Computed values

IrN3O6 (space group R-3, rhombohedral); derived from VASP (r2SCAN) and from the RPA on formation and cohesion (on r2SCAN's orbitals); absolute difference between the RPA and DFT formation energies: 0.14 eV/atom